Simulation summary

Q: What does HSE06 hybrid DFT give for a (10-11) slab of W6Ni7 in R-3m, No. 166 (4.0 Å film)?
A: The DOS near EF (about ±0.2 eV) is 0.645 states/eV per atom.

Task: estimate the HSE06 hybrid DFT result for a neutral O interstitial defect in In6PAs5 in R3, No. 146 (24-atom cell).
Answer: theoretical width of the largest electronic gap close to EF 0.655 eV and theoretical gap between the highest occupied and lowest unoccupied levels 0.655 eV

Task: estimate the SevenNet-0 (machine-learned potential) result for a substitutional Cu impurity at the Ir site in Ba6IrPt2 in R-3, No. 148 (1 in 4).
Answer: ΔE_sub 0.19 eV

Q: What does HSEsol give for scheelite-type praseodymium arsenate?
A: The magnetic moment is 0.33 μ_B/atom.

Q: What does HSE06 hybrid DFT give for a substitutional Al impurity at the B site (site 3 of 4) in FeCo2NiB4 in Pm, No. 6 (1 in 16)?
A: The ΔE_sub is 2.08 eV.

Task: estimate the HSEsol result for the (101) surface of VMo4GeSi2 in I4/mcm (6.5 Å film).
Answer: theoretical electronic band gap 0.00 eV

Q: What does BEEF-vdW give for a 2D sheet of Pt4SSe4Te3 in Pm, No. 6 (1 layer) (remark: doubtful)?
A: The E_vac − E_CBM is 4.65 eV.

Q: What does LDA+SOC give for a (010) slab of Fe3Si4 in C2/m, No. 12 (3.6 Å film)?
A: The E_vac − EF is 4.88 eV.

Task: estimate the r2SCAN+D3(BJ) result for a substitutional Cd impurity at the In site in beta-indium monoselenide (1 in 16).
Answer: lattice parameter a 4.043 Å, unit-cell parameter c 16.72 Å, doped-site bond distance d_avg, averaged over the 4 nearest neighbours 2.669 Å and change in cell volume per atom -0.749 %

Q: What does TASK give for GaAl4N5 in I-4, No. 82 (remark: doubtful)?
A: The mh* (harmonic average over directions) is 0.679 m_e.

Task: estimate the r2SCAN+rVV10 result for the neutral Sr vacancy (10-fold site) in Sr2OTe in P4/nmm, No. 129 (32-atom cell, from the pure elements).
Answer: formation energy E_f 6.41 eV

Task: estimate the vdW-DF3-opt1 result for a (010) slab of Cs2SnZn2Te4 in C2/m, No. 12 (6.7 Å film).
Answer: VBM depth below vacuum 3.18 eV